Crystal; Space group; Method; K_0 [GPa]
thallium aluminum phosphide (TlAl3P4); #156; GFN1-xTB (tight binding); 60
HfTiZnIn intermetallic; #99; HSE06; 107